Calculated properties

| Crystal | Space group | Case | Functional | Result |
|---|---|---|---|---|
| β-PtI2 | P21/c | (010) surface, 12.8 Å film | HSE06 hybrid DFT | theoretical bandgap energy 1.12 eV |
| W2Pt4NiSi5 | Pm | - | DFT (PBEsol) | cell volume per atom 14.5 Å^3/atom |